{"formula": "beta-Si3N4", "sg": "P63/m", "case": "Mn on Si's site, charge -2, spin 5/2, about Cs symmetry, nucleus: N with 3 Si at 1.73 to 1.76 Å, 3.05 Å from the atom with the most spin", "xc": "HSE06", "¹⁴N principal hyperfine coupling constant (smallest in magnitude) [MHz]": 0.35, "¹⁴N A-tensor eigenvalue of intermediate magnitude [MHz]": 0.37, "largest-magnitude principal value of the ¹⁴N hyperfine tensor [MHz]": 1.29, "core contribution to A_iso(¹⁴N) [MHz]": -0.12}